First-principles data

Task: estimate the r2SCAN meta-GGA result for O vacancy near the amorphous La2O3/amorphous SiO2 interface (at a depth of 1.8 Å in amorphous La2O3 from interface 1) (remark: one site in one model; the glass itself may hold the carrier; a lower electronic state wasn't relaxed; the defect moves or rebonds away from this site; a lower structure may be missing; the same calculation in HSE06 missed its lab check).
Answer: +2/0 trap level above the valence band edge of amorphous La2O3 3.63 eV

Q: What does HSE06 hybrid DFT give for an O vacancy near the interface of amorphous La2O3 on amorphous HfO2 (1.3 Å into the amorphous HfO2 from interface 1, at a site bonded to 3 Hf + 1 La) (remark: one site in one model; the glass itself may hold the carrier; the defect moves or rebonds away from this site; a lower structure may be missing; this method missed its lab check)?
A: The +2/0 trap level above the valence band edge of amorphous La2O3 is 3.90 eV, the E_CBM(a-La2O3) − ε(+2/0) is 0.83 eV, the +2/0 trap level above the valence band edge of amorphous HfO2 is 4.58 eV and the E_CBM(a-HfO2) − ε(+2/0) is 0.98 eV.